Calculated properties

| compound | system | method | remark | core-level Cl 2p3/2 binding energy (from the vacuum level of the adsorbate-free surface, calibrated to one measured line) [eV] |
|---|---|---|---|---|
| bare monoclinic ZrO2(-111) | Cl atom (bonded to 2 Zr of the surface) of the adsorbed product of the step TiCl3* → TiCl2* + Cl* (earlier: TiCl4 dissociates at its bond to Cl), coverage 0.75 per nm² | r²SCAN ΔSCF on r²SCAN+rVV10 geometries | its lab check passed, but had no case like this; the product may have lower forms | 203.18 |